A Si atom (bonded to 3 O at 1.61 to 1.63 Å and 1 Si at 2.34 Å; 4.0 Å from the defect's centre; 0.6 Å into the amorphous SiO2 from the interface) at a Si dangling bond (backed by three O) (charge 0; spin moment 1 μB; 1.2 Å into the amorphous SiO2 from the interface) in a stack of SiO2 on Si(111) (model 2) was studied in PBEsol ΔSCF on HSE06 geometries (remark: atoms' shifts narrowly missed their lab check; one small model of the interface; the frozen core made Si's shifts 12% too large in test molecules), where its initial-state part of the defect-induced Si 2p BE shift (same atom, with vs. without the defect) equals 0.02 eV and its core-hole screening contribution to the Si 2p shift with respect to the same atom in the absence of the defect equals -0.01 eV.